DFT results

At the HSE level, a Si dangling bond (backed by three O) near the interface of SiO2 on Si(001) under 1.5% biaxial tension (3.6 angstroms inside the SiO2 (amorphous) from interface 2) (remark: one site in one model; this method missed its lab check) shows an effective correlation energy U (charge 0) of 1.76 eV.
At the HISS level, O_i in amorphous InGaZnO4 with a low mass density of 5.53 g/cm³ (where the defect of charge 0 is a peroxide species, first O coordinated to Ga at 1.87 Å and Zn at 1.95 Å, second to Zn at 1.96 and 2.19 Å) (remark: a learned potential made the glass; not checked against measurements, and a related check on crystals missed; a single hole may be bound too weakly; one site in one model; includes a lasting rearrangement of the glass) shows an effective correlation energy U of 0.50 eV.
At the r²SCAN level, near-interface H interstitial in nitrided SiO2/4H-SiC on the polar faces (1.2 Å into the amorphous SiO2 from interface 2, the C face, (000-1), of 4H-SiC against nitrided SiO2, bonded to 1 N at charge +1, bonded to 1 O at charge -1) (remark: one site in one model; the H stays a proton, with its electrons on the stack's own atoms; its depth differs with its charge; the same calculation in HSE06 missed its lab check) shows an effective correlation energy U (charge 0) of -0.25 eV.
At the DD-PBE0 level, oxygen interstitial defect in amorphous In-Ga-Zn oxide of metal composition In:Ga:Zn = 3:2:1 (site hosting a peroxide (O₂²⁻) unit at defect charge 0, one O lying 2.10 and 2.12 Å from two In atoms, the other 2.18 Å from Zn and 2.21 Å from In) (remark: a learned potential made the glass; not checked against measurements, and a related check on crystals missed; a single hole may be bound too weakly; one site in one model; a lower form of another sort isn't counted) shows an effective correlation energy U of -0.88 eV.